Calculated properties

Compound & System & Theory & Remark & Electronic energy of the singlet relative to the triplet [eV] \\
\hline
gaseous RuH(CO)⁻ & triplet, anion of: carbonylhydridoruthenium & r2SCAN-D4//ωB97X-D3(BJ) & the singlet is spin-contaminated, so the true gap may differ much; a ground state's spin is unsure & -0.35 \\
gaseous Ir(cod)⁻ & triplet, anion of: (1,5-cyclooctadiene)iridium & PBE0-D3(BJ)//ωB97X-D3(BJ) & - & 0.32 \\
gaseous RhI4⁺ & triplet, rearranged, cation of: rhodium tetraiodide & ωB97M-V//ωB97X-D3(BJ) & the singlet is spin-contaminated, so the true gap is probably about twice this; a ground state's spin is unsure & 0.04 \\
gaseous MoCl4(OtBu)⁻ & triplet, anion of: (tert-butoxo)tetrachloromolybdenum & B2GP-PLYP-D3(BJ)//ωB97X-D3(BJ) & the singlet is spin-contaminated, so the true gap is probably about twice this & 0.36 \\
gaseous Ir(C2H4)⁺ & triplet, cation of: (ethylene)iridium & ωB97M-V//ωB97X-D3(BJ) & the singlet is spin-contaminated, so the true gap is probably about twice this & 0.25 \\
gaseous ReCl4⁺ & triplet, cation of: rhenium tetrachloride & ωB97M-V//ωB97X-D3(BJ) & the singlet is spin-contaminated, so the true gap is probably about twice this & 0.27 \\
gaseous PdI⁺ & triplet, cation of: palladium monoiodide & r2SCAN-D4//ωB97X-D3(BJ) & the singlet is spin-contaminated, so the true gap is probably about twice this; a ground state's spin is unsure & 0.11 \\
gaseous Si(NC4H8)⁻ & triplet, anion of: (pyrrolidino)silicon & PBE0-D3(BJ)//ωB97X-D3(BJ) & the singlet is spin-contaminated, so the true gap may differ much; a ground state's spin is unsure & 0.12 \\
gaseous MoOCl(OEt) & name: chloro(ethoxo)oxomolybdenum & B2GP-PLYP-D3(BJ)//ωB97X-D3(BJ) & the singlet is spin-contaminated, so the true gap may differ much & 0.20 \\
gaseous B(AsH3)⁻ & triplet, in loosely held pieces, anion of: (arsine)boron & PBE0-D3(BJ)//ωB97X-D3(BJ) & the singlet is spin-contaminated, so the true gap is probably about twice this & 0.23 \\
gaseous RuMe⁻ & triplet, anion of: methylruthenium & B2GP-PLYP-D3(BJ)//ωB97X-D3(BJ) & the singlet is spin-contaminated, so the true gap is probably about twice this & 0.39 \\
gaseous TiBr2 & name: titanium dibromide & ωB97M-V//ωB97X-D3(BJ) & the singlet is spin-contaminated, so the true gap is probably about twice this & 0.36 \\
gaseous Bi(SH) & name: (sulfanyl)bismuth & ωB97M-V//ωB97X-D3(BJ) & the singlet is spin-contaminated, so the true gap is probably about twice this & 0.19 \\
gaseous Ti(NH2)⁻ & triplet, anion of: amidotitanium & r2SCAN-D4//ωB97X-D3(BJ) & the singlet is spin-contaminated, so the true gap is probably about twice this & 0.43 \\
gaseous TiH⁻ & triplet, anion of: titanium monohydride & PBE0-D3(BJ)//ωB97X-D3(BJ) & the singlet is spin-contaminated, so the true gap is probably about twice this & 0.50 \\
gaseous MoOBr⁻ & triplet, anion of: bromooxomolybdenum & B2GP-PLYP-D3(BJ)//ωB97X-D3(BJ) & the singlet is spin-contaminated, so the true gap is probably about twice this; a ground state's spin is unsure & 0.31 \\
gaseous RuO2F⁺ & triplet, cation of: fluorodioxoruthenium & r2SCAN-D4//ωB97X-D3(BJ) & the singlet is spin-contaminated, so the true gap may differ much; a ground state's spin is unsure & 0.06 \\
gaseous RhCp & name: (cyclopentadienyl)rhodium & PBE0-D3(BJ)//ωB97X-D3(BJ) & the singlet is spin-contaminated, so the true gap is probably about twice this & 0.27 \\
gaseous Mo(NtBu)Br2 & name: dibromo(tert-butylimido)molybdenum & ωB97M-V//ωB97X-D3(BJ) & the singlet is spin-contaminated, so the true gap is probably about twice this & 0.27 \\
gaseous ZrCpCl2⁻ & triplet, anion of: dichloro(cyclopentadienyl)zirconium & ωB97M-V//ωB97X-D3(BJ) & a ground state's spin is unsure & 0.08 \\
gaseous TaI3 & name: tantalum triiodide & ωB97M-V//ωB97X-D3(BJ) & the singlet is spin-contaminated, so the true gap may differ much; a ground state's spin is unsure & 0.11 \\
gaseous RuEt⁻ & triplet, anion of: ethylruthenium & ωB97M-V//ωB97X-D3(BJ) & the singlet is spin-contaminated, so the true gap is probably about twice this; spin-contaminated & 0.51 \\
gaseous IrCl(PF3) & name: chloro(trifluorophosphine)iridium & r2SCAN-D4//ωB97X-D3(BJ) & the singlet is spin-contaminated, so the true gap may differ much & 0.09 \\
gaseous MoCp(OH)2⁻ & triplet, anion of: (cyclopentadienyl)dihydroxomolybdenum & ωB97M-V//ωB97X-D3(BJ) & - & 0.17 \\